The (10-10) surface of TaSiC2 (space group P63mc) (13.9 Å film) was studied in PET-OMat-S (machine-learned potential), where its surface energy equals 1.37 J/m^2.

Within GGA-PBEsol, the (11-20) surface of CdGePAs (space group R3m) (6.2 Å film) is found to have a surface energy of 0.54 J/m^2.

The (11-20) facet of MgCdSTe (space group R3m) (thickness t = 8.6 Å) was studied in r²SCAN (remark: doubtful: it includes the strain energy of another functional's geometry), where its surface energy equals 0.33 J/m^2.

The (110) facet of nantokite (copper(I) chloride) (thickness t = 9.4 Å) was studied in GGA-PBE, where its surface energy equals 0.05 J/m^2.

The (100) facet of ZrPtGe2 (space group Pmn21) (thickness t = 6.2 Å) was studied in GGA-PBE, where its surface energy equals 1.13 J/m^2.

Within PBE+D3(BJ), the (10-10) surface of Cu2InAlO4 (space group P-3m1) (10.6 Å film) (remark: doubtful: it includes the strain energy of another functional's geometry) is found to have a surface energy of 0.80 J/m^2.

The (11-20) facet of layered α-lithium aluminum oxide (thickness t = 8.4 Å) was studied in GGA-PBE (remark: doubtful: it includes the strain energy of another functional's geometry), where its surface energy equals 2.07 J/m^2.

The (101) facet of ordered Hf0.2Zr0.8O2 (space group I4/m) (thickness t = 8.5 Å) was studied in GGA-PBE (remark: doubtful: it includes the strain energy of another functional's geometry), where its surface energy equals 1.36 J/m^2.

The (001) facet of bismuth selenochloride (space group Pnma) (thickness t = 15.0 Å) was studied in PBE+D4 (remark: doubtful: it includes the strain energy of another functional's geometry), where its surface energy equals 0.21 J/m^2.

Within r²SCAN, the (110) facet of ordered Sc0.8In0.2N (space group I4/mmm) (thickness t = 4.5 Å) is found to have a surface energy of 1.23 J/m^2.

Within PET-OMat-S (machine-learned potential), the (010) facet of TiVCo2Si2 (space group P21/m) (thickness t = 3.6 Å) is found to have a surface energy of 2.38 J/m^2.

Within GGA-PBEsol, the (001) facet of AgAl5 (space group P2/m) (thickness t = 20.8 Å) (remark: doubtful: it includes the strain energy of another functional's geometry) is found to have a surface energy of 0.92 J/m^2.

Within WC, the (100) surface of ZrCuInBi (space group P4/nmm) (4.2 Å film) (remark: doubtful: it includes the strain energy of another functional's geometry) is found to have a surface energy of 0.79 J/m^2.

The (10-10) surface of In5AlN6 (space group P31m) (15.6 Å film) was studied in PW91 (remark: doubtful: it includes the strain energy of another functional's geometry), where its surface energy equals 1.41 J/m^2.

Within EAM (force field), the (0001) facet of WMo2 (space group P-3m1) (thickness t = 5.4 Å) is found to have a surface energy of 2.88 J/m^2.

Within r²SCAN+D4, the (11-20) facet of Ga2NAs (space group P3m1) (thickness t = 7.1 Å) (remark: doubtful: it includes the strain energy of another functional's geometry) is found to have a surface energy of 0.27 J/m^2.

The (001) facet of sodium antimonite (space group C2/c) (thickness t = 6.6 Å) was studied in vdW-DF-cx (remark: doubtful: it includes the strain energy of another functional's geometry), where its surface energy equals 0.61 J/m^2.

The (0001) facet of Rh3Al (space group P63/mmc) (thickness t = 4.3 Å) was studied in BLYP (remark: doubtful: it includes the strain energy of another functional's geometry), where its surface energy equals 1.23 J/m^2.

The (010) surface of CrVP2 (space group Imm2) (6.3 Å film) was studied in GGA-PBE (remark: doubtful), where its surface energy equals 2.54 J/m^2.

Within LDA, the (11-20) facet of ordered ZnSe0.8Te0.2 (space group R3m) (thickness t = 4.0 Å) is found to have a surface energy of 0.40 J/m^2.

Within GGA-PBEsol, the (110) facet of Fe2CoPd (space group P4/mmm) (thickness t = 7.6 Å) is found to have a surface energy of 2.37 J/m^2.

Within MACE-MPA-0 (machine-learned potential), the (11-20) facet of TiTaC2 (space group R-3m) (thickness t = 7.7 Å) is found to have a surface energy of 3.10 J/m^2.

The (111) facet of fluorite-type cobalt disilicide (space group Fm-3m) (thickness t = 15.3 Å) was studied in PW91 (remark: doubtful: it includes the strain energy of another functional's geometry), where its surface energy equals 1.40 J/m^2.

Within MACE-MPA-0+D3(BJ) (machine-learned potential), the (010) surface of AlNbO4 (space group Pnc2) (4.6 Å film) is found to have a surface energy of 1.22 J/m^2.

The (110) facet of L10 AuCu (thickness t = 8.0 Å) was studied in GGA-PBEsol, where its surface energy equals 1.43 J/m^2.

Within rigid-ion Morse (force field), the (100) surface of Li2GeO3 (space group Cmc21) (14.5 Å film) is found to have a surface energy of 0.73 J/m^2.

Within GGA-PBEsol, the (10-10) surface of NiFe (space group R-3m) (5.0 Å film) is found to have a surface energy of 2.67 J/m^2.

The (100) surface of Ga4AlSb5 (space group Imm2) (6.5 Å film) was studied in r²SCAN, where its surface energy equals 0.61 J/m^2.

The (100) facet of W2MoSi6 (space group C2/m) (thickness t = 5.9 Å) was studied in MACE-MPA-0 (machine-learned potential), where its surface energy equals 2.28 J/m^2.

The (11-20) surface of hexagonal antiperovskite Ba3NSb (space group P63/mmc) (7.6 Å film) was studied in GGA-PBE, where its surface energy equals 0.42 J/m^2.

The (100) facet of orthorhombic osmium diboride (thickness t = 4.3 Å) was studied in PET-OMAD-S (machine-learned potential), where its surface energy equals 2.87 J/m^2.

The (10-10) facet of Zr2NbN3 (space group P-3m1) (thickness t = 11.1 Å) was studied in GGA-PBEsol (remark: doubtful: it includes the strain energy of another functional's geometry), where its surface energy equals 2.76 J/m^2.